DFT results

Q: What does r2SCAN meta-GGA give for Zr₂AuAg (space group I4/mmm)?
A: The mean density of states in a window of roughly ±0.2 eV centred on EF is 1.002 states/eV per atom and the mean Fermi velocity ⟨vF⟩ is 5.110 10⁵ m/s.

Task: estimate the r2SCAN-L result for ZrCoPt2 (space group I4/mmm).
Answer: net magnetization 0.39 Bohr magnetons per atom

Q: What does HSE06 hybrid DFT give for a neutral vacant N site (site 2 of 2) in Hf₅TiC₂N₄ (space group P-3m1) (36-atom host supercell)?
A: The mean density of states in a window of roughly ±0.4 eV centred on EF is 0.221 states/eV per atom.

Q: What does HSE06 hybrid DFT give for HfZrN (space group P2/m)?
A: The cell volume per atom is 15.9 Å³/atom.

Q: What does r2SCAN+D3(BJ)-ATM give for the (11-20) surface plane of BaMoSbO₆ (space group P312) (film thickness 5.4 Å)?
A: The work function φ is 5.27 eV.

Task: estimate the PET-OMat-S (machine-learned potential) result for a Cu-on-Mn substitution (5-fold site) in Mn₄N₃ (space group I4/mmm) (1 of 20 replaced).
Answer: substitution energy E_sub 1.70 eV

Task: estimate the DFT (PBEsol) result for YTaN₂ (space group R-3m).
Answer: lowest optical-branch frequency at the BZ center (negative for an imaginary mode) 128.8 cm^-1

Task: estimate the PET-MAD-S 1.6 (machine-learned potential) result for Mo substituting for Zr (14-fold site) in Zr5Si3 (space group Fmmm) (1 in 20).
Answer: substitution energy E_sub 0.25 eV

Q: What does DFT (PBEsol) give for a P-on-S substitution in Pb₂CdS₂Se (space group I4/mmm) (doped with 10% phosphorus)?
A: The mean density of states in a window of roughly ±0.4 eV centred on EF is 0.218 states/eV per atom.

Task: estimate the HSE06 hybrid DFT result for a neutral Sn-on-Se antisite (site 2 of 2) in La4SnSbSe2 (space group P2/m) (32-atom cell, from the pure elements) (remark: doubtful: it includes the strain energy of another functional's geometry).
Answer: defect formation energy 2.74 eV

Q: What does r2SCAN meta-GGA give for an Al-on-In substitution in Cu₂InGaTe₄ (space group I-42m) (1 of 4 replaced)?
A: The substitution energy E_sub is -0.14 eV.

Task: estimate the r2SCAN meta-GGA result for Au substituting for Cu (next to 10 Co and 2 Cu) in Co3Cu2 (space group Cm) (1 in 12).
Answer: substitution energy E_sub 0.39 eV

Q: What does PET-OMat-S (machine-learned potential) give for the (100) surface plane of SrY₄Se₅ (space group C2/m) (film thickness 11.8 Å)?
A: The surface energy γ is 0.78 J/m2.

Task: estimate the r2SCAN+rVV10 result for La₃NiSi₃ (space group Imm2).
Answer: cell volume per atom 23.3 Å³/atom

Q: What does r2SCAN+SOC give for Y2RhGa6 (space group P-3)?
A: The mean density of states in a window of roughly ±0.4 eV centred on EF is 0.512 states/eV per atom.

Task: estimate the DFT (PBEsol) result for a neutral Co-on-Au antisite (next to 7 Al) in CoAu3Al6 (space group P3m1) (40-atom cell, from the pure elements) (remark: doubtful).
Answer: defect formation energy -0.80 eV

Task: estimate the r2SCAN meta-GGA result for the (10-11) surface plane of Hf₂CN₄ (space group P-3m1) (film thickness 11.3 Å).
Answer: theoretical band gap 3.05 eV

Q: What does r2SCAN meta-GGA give for a neutral As-on-Ga antisite defect in InGaAl₄As₆ (space group P3m1) (48-atom host supercell)?
A: The average nearest-neighbor outward relaxation at the defect site is 0.124 Å and the largest host-atom relaxation distance is 0.125 Å.

Task: estimate the PET-OMat-S (machine-learned potential) result for the (001) surface plane of MnFe₂ (space group Fmmm) (film thickness 11.9 Å).
Answer: surface energy γ 2.49 J/m2

Task: estimate the MACE-MPA-0 (machine-learned potential) result for a neutral Cu interstitial in SrPbSe2 (space group R-3m) (28-atom cell, from the pure elements).
Answer: defect formation energy 1.42 eV

Q: What does HISS give for Ti₆VMoC₄ (space group R3m)?
A: The mean density of states in a window of roughly ±0.4 eV centred on EF is 0.497 states/eV per atom.

Task: estimate the DFT (PBEsol) result for the (11-20) surface plane of SmTlSe₂ (space group R-3m) (film thickness 4.2 Å).
Answer: average nearest-neighbor distance ⟨dNN⟩ 2.830 Å, height difference between the highest and lowest nuclei in the film 1.993 Å and shortest interatomic distance 2.777 Å

Q: What does HSE06 hybrid DFT give for Sr₄Bi₂S (space group I4/mmm)?
A: The theoretical band gap is 0.84 eV.

Q: What does r2SCAN meta-GGA give for a P-on-S substitution in strontium disulfide (SrS₂) (space group C2/c) (1 of 16 replaced)?
A: The unit cell dimension a is 9.123 Å, the lattice constant b is 4.572 Å, the lattice parameter c is 8.470 Å, the d_avg (doped site to nearest atom) is 2.095 Å and the relative change in volume per atom is 0.605 %.

Task: estimate the DFT-LDA result for the (110) surface plane of NiCuZnAl (space group P4mm) (film thickness 6.1 Å) (remark: doubtful: it includes the strain energy of another functional's geometry).
Answer: surface energy γ 1.72 J/m2

Q: What does PET-OMat-S (machine-learned potential) give for a neutral vacant Pt site (site 1 of 4) in ScFe₂Pt₉ (space group P4/mmm) (24-atom simulation cell, with respect to the elemental phases) (remark: not the ground state)?
A: The defect formation energy is 1.78 eV.

Q: What does BLYP give for the (11-20) surface of Li6AsSb (space group P-6m2) (11.2 Å film) (remark: doubtful: it includes the strain energy of another functional's geometry)?
A: The surface energy γ is 0.50 J/m2.

Q: What does r2SCAN meta-GGA give for a Cd-on-Zn substitution in ZnInPS (space group R3m) (1 of 7 replaced)?
A: The unit cell dimension a is 4.052 Å, the lattice parameter c is 19.65 Å, the ⟨dNN⟩ (dopant site, 4-fold coordination) is 2.592 Å and the relative change in volume per atom is 1.496 %.

Q: What does DFT (PBEsol) give for Nb5Fe (space group C2/m)?
A: The net magnetization is 0.02 Bohr magnetons per atom.

Q: What does MACE-MPA-0 (machine-learned potential) give for a neutral Ge-on-Zn antisite defect in Rh₂ZnGe (space group Fm-3m) (32-atom simulation cell, with respect to the elemental phases)?
A: The defect formation energy is 0.51 eV.

Task: estimate the DFT (PBEsol) result for the (001) surface plane of Ru₅Ir₆Co (space group Immm) (film thickness 5.7 Å).
Answer: work function φ 5.29 eV

Task: estimate the r2SCAN meta-GGA result for Ta substituting for Nb in LaNb2Al4 (space group I4/mmm) (1 in 8).
Answer: mean density of states in a window of roughly ±0.4 eV centred on EF 0.674 states/eV per atom